Computed values

## interstitial N at the (211) twin boundary in θ-CuAl2, one segregated atom for every 0.74 nm² of boundary
RPBE results
remark: not checked against measurements
segregation energy from an interstitial site in bulk CuAl2 (negative if bound) (most stable site): -0.24 eV

## interstitial H at the metastable form of the coincidence interface of Al-terminated θ-CuAl2(001) with Ta-terminated WC-type TaN(0001), A = 1.08 nm² per solute, coincidence lattice of 3:15 surface meshes, azimuthal rotation 15°, TaN strained by 0.1% and -3.7%
DFT-r2SCAN results
remark: not checked against measurements; an idealized interface, with no sites tried inside the TaN; the clean interface may be only metastable
segregation energy from an interstitial site in bulk CuAl2 (negative if bound) (most stable site): -0.42 eV